First-principles data

* titanium trialuminide (space group I4/mmm), Fe_Ti: PBEsol on r2SCAN geometries (remark: not checked against measurements) E_sol(Fe), μ_Fe = E_bulk(Fe), μ_Ti = E_bulk(Ti) 1.27 eV
* titanium monocarbide (space group Fm-3m), Ru_C, rich conditions defined by equilibrium with the elemental solids or by vacancy formation energies falling to zero, other intermetallic or compound phases disregarded: RPBE on r2SCAN geometries (remark: not checked against measurements) heat of solution of bulk ruthenium at the Ti-rich limit 5.12 eV, heat of solution of bulk ruthenium at the C-rich limit 5.62 eV
* added Be atom in a-Si3N4, charge state q = 0, lowest-energy site per supercell, averaged over supercells: DD-PBE0 on r2SCAN geometries (remark: not checked against measurements; a learned potential made the glass; the guest binds to a flaw of the glass in some cells) insertion energy relative to an isolated Be atom -4.25 eV
* a-SiCN:H with 21 at.% H (modeled as Si46N32C26H28), one HCl molecule, at the minimum-energy site of one simulation cell, centre 1.6 Å from the closest atom of the guest-free glass, closest contact H···N = 1.92 Å: PBE0-D3(BJ) on r2SCAN+rVV10 geometries (remark: not checked against measurements; the glass is a bond-switching model; bonds of the glass change; for the intact gas, which may also react with the glass; counted from a lower form of the glass) solution energy (relative to the free gas, negative if bound) -0.66 eV